1. SiMeCl3 adsorbed on α-quartz SiO2(0001) with 9.7 geminal silanols per nm², coverage 0.70 per nm², intact: HSE06-D3//r2SCAN+rVV10 (remark: the same calculation in r2SCAN+rVV10 missed its lab check) Ead (negative values indicate attraction to the surface) -0.41 eV
2. F⁻ production by DEA to gas-phase CoF(OH) with Co(OH) as the neutral fragment: PBE0-D3(BJ)//ωB97X-D3(BJ) (remark: not checked against measurements) thermochemical threshold Eth(0 K) 2.05 eV